DFT results

adsorbed CHNH on Ru(10-11) | rev-vdW-DF2 | net Bader charge of the adsorbate -0.56 e | work function shift on adsorption at 1 adsorbate per 0.93 nm² -0.55 eV | wavenumber of the stiffest harmonic adsorbate mode 3362 1/cm
MoF on F/Mo(110) at an F precoverage of 3.6 atoms/nm², simulation cell of 1.12 nm² in the surface plane | rev-vdW-DF2 | net Bader charge of the adsorbate -0.12 e | adsorption-induced work function change 0.62 eV | wavenumber of the stiffest harmonic adsorbate mode 615 1/cm
cyclo[CCCH2CHCHCCHCH] adsorbed on Rh(111) | rev-vdW-DF2 | net Bader charge of the adsorbate -0.54 e | work function shift on adsorption at 1 adsorbate per 1.01 nm² -1.04 eV | wavenumber of the stiffest harmonic adsorbate mode 3041 1/cm
AlEt3 adsorbed on α-quartz SiO2(0001) with 9.7 geminal silanols per nm², undissociated, 0.70 molecules/nm² | r²SCAN+rVV10 | net Bader charge of the adsorbate 0.06 e | adsorption-induced change in vacuum level, ΔE_vac 0.21 eV
Si(100)-(2×1) with one NH2 and one H on each dimer (NH2 all on the same side of the row) and adsorbed SF6, undissociated, 0.85 molecules/nm² | r²SCAN+rVV10 (remark: at best metastable, as a reacted form is lower in r2SCAN+rVV10) | net Bader charge of the adsorbate -0.03 e | adsorption-induced change in vacuum level, ΔE_vac -0.03 eV
hfac adsorbed on Ir(211), hfac: hexafluoroacetylacetonate | rev-vdW-DF2 | net Bader charge of the adsorbate -0.77 e | work function shift on adsorption at 1 adsorbate per 1.82 nm² 0.15 eV | wavenumber of the stiffest harmonic adsorbate mode 3005 1/cm